First-principles data

La2AgIn3 (P3m1), neutral La vacancy (site 2 of 2), 36-atom cell by rev-vdW-DF2 -> DOS near EF (about ±0.4 eV) 0.586 states/eV per atom
Sc5IrNi4 (P4/mmm), (110) surface, 8.8 Å film by vdW-DF2 (remark: doubtful: it includes the strain energy of another functional's geometry) -> surface energy γ 1.16 J m⁻²
Ru₆NiAl₇ intermetallic (R3̄), Si_{Al} defect (next to 1 Ni and 7 Ru), 1 of 14 replaced by HSE06 -> energy of substitution -0.51 eV
TaNbPd (P4/nmm), (100) surface, 8.2 Å film by HSE06 -> electron work function 3.82 eV
BaLaNiBiO6 (Cm), neutral Bi-on-La antisite, 40-atom cell, from the pure elements by r2SCAN+SOC -> E_f 6.78 eV
Mg₂Rh intermetallic (Cmcm), (110)-oriented surface, slab thickness = 12.4 Å by r2SCAN -> surface energy γ 1.43 J m⁻²
yttrium nickel zinc germanide (Y₂Ni₄ZnGe₃) (C222), Al_{Ni} defect (site 2 of 3), 1 of 12 replaced by PBEsol -> DOS near EF (about ±0.4 eV) 0.571 states/eV per atom
Ag2ZnSiO4 (Pc), Cl substituting for O (site 1 of 4), 1 in 16 by r2SCAN -> lattice constant a 5.564 Å, b 5.531 Å, c 8.852 Å, mean nearest-neighbor distance dNN of the dopant site 2.203 Å, relative change in volume per atom 4.425 %